r²SCAN run on Rb3NaCuI5 (Imm2, no. 44) (remark: doubtful: the cell and its end members may not have kept one structure) finished: excess enthalpy over a mechanical mixture of Immm Rb3Na2I5 and Immm Rb3Cu2I5 = 23.47 meV atom⁻¹